- Ir₂Rh₃ [No. 2], neutral Ir monovacancy (VIr) (next to 5 Ir and 7 Rh), 30-atom host supercell: BEEF-vdW density of states within about 0.4 eV of the Fermi level 1.228 states/eV per atom